Simulation summary

a-In–Ga–Zn–O with cation ratio In:Ga:Zn = 1:4:1, Ga atom (bonded to 5 O at 1.87 to 1.99 Å), non-defective cell, melt-quench realization 6 by DFT (r2SCAN) (remark: such values missed their lab check; a learned potential made the glass) -> nuclear quadrupole coupling constant C_Q of ⁷¹Ga -7.5 MHz, quadrupolar asymmetry 0.60
amorphous In-Ga oxide (In:Ga = 1:5), Ga atom (bonded to 4 O; 3.84 Å from the defect) at an O vacancy (charge +2; the missing O was bonded to 1 In and 2 Ga; nearest metals Ga at 2.1 Å, Ga at 2.4 Å, In at 2.5 Å, Ga at 3.6 Å and Ga at 3.6 Å) by LAK on r2SCAN geometries (remark: such values missed their lab check; a learned potential made the glass; includes a lasting rearrangement of the glass; the sign means little, as η is near 1) -> nuclear quadrupole coupling constant C_Q of ⁷¹Ga -15.4 MHz
a-Ga2O3, Ga atom (bonded to 4 O at 1.81 to 1.86 Å), non-defective cell, melt-quench realization 8 by HSE06 on r2SCAN geometries (remark: such values missed their lab check; a learned potential made the glass) -> nuclear quadrupole coupling constant C_Q of ⁷¹Ga -14.9 MHz
amorphous Ga-Zn mixed oxide with a molar Ga-to-Zn ratio of 5:1, Ga atom (bonded to 4 O at 1.83 to 1.85 Å) (the lower in coupling of 2 such), non-defective cell, melt-quench realization 6 by HSE06 on r2SCAN geometries (remark: such values missed their lab check; a learned potential made the glass; the sign means little, as η is near 1) -> nuclear quadrupole coupling constant C_Q of ⁷¹Ga -13.4 MHz